First-principles data

When N2 adsorbed at the bare (0001) face of β-Si3N4 (coverage 0.67 × 10¹⁴ cm⁻², molecular state) is calculated with RPBE-D3//r²SCAN+rVV10 (remark: not checked against measurements; the surface is metastable, as it has a lower form), the adsorption energy (negative if bound) is -0.42 eV.

We ran rev-vdW-DF2 on Rh(EtCp)(CO)2 adsorbed on Rh(111) precovered with 7.6 O per nm² (surface cell area 1.57 nm²) (remark: this method missed its lab check on clean surfaces; the layer rearranges into a higher form than its reference, and a lower one may exist; the layer has a lower arrangement that the search missed; the search may have missed a lower arrangement of the layer) and found that its adsorption energy E_ads (negative = bound) is -2.47 eV.

When CH3 adsorbed on Mo(321) precovered with 3.0 (CH3)3CN per nm² (1.67 nm² cell) is calculated with rev-vdW-DF2 (remark: this method missed its lab check on clean surfaces; the layer has a lower arrangement that the search missed; the search may have missed a lower arrangement of the layer), the adsorption energy E_ads (negative = bound) is -2.70 eV.

We ran r²SCAN+rVV10//rev-vdW-DF2 on MoBr3 adsorbed on the Si-terminated Mo5Si3(110) surface (remark: the same calculation in rev-vdW-DF2 missed its lab check) and found that its adsorption energy E_ads (negative = bound) is -5.14 eV and its formation energy (reference species: Mo(s), HBr(g), H2(g)) is -4.70 eV.

When SiH2I2 adsorbed on the Si-terminated NbSi2(10-12) surface precovered with 13.7 Si atoms/nm² (surface cell area 1.53 nm²) is calculated with RPBE//rev-vdW-DF2 (remark: the same calculation in rev-vdW-DF2 missed its lab check on clean surfaces; the layer has a lower arrangement that the search missed), the adsorption energy E_ads (negative = bound) is 0.29 eV.

When SiH3F on the Ni/Si-terminated NiSi(010) surface (b < a < c setting) is calculated with rev-vdW-DF2 (remark: this method missed its lab check), the adsorption energy E_ads (negative = bound) is -0.90 eV and the formation energy (gas-phase references: HF, SiH4, H2) is -2.00 eV.

We ran r²SCAN+rVV10//rev-vdW-DF2 on CH3CH2OH on the methylcyclopentadienyl-modified Ru(0001) slab (initial MeCp surface density 1.9 per nm²) (surface cell area 1.59 nm²) (remark: the same calculation in rev-vdW-DF2 missed its lab check on clean surfaces) and found that its adsorption energy E_ads (negative = bound) is -0.90 eV.

We ran RPBE-D3//r²SCAN+rVV10 on Mo(CO)6* on bixbyite In2O3(111) fluorinated with 3.4 bridging F per nm² (coverage 0.56 × 10¹⁴ cm⁻², molecular state) (remark: not checked against measurements) and found that its adsorption energy (negative if bound) is -0.52 eV.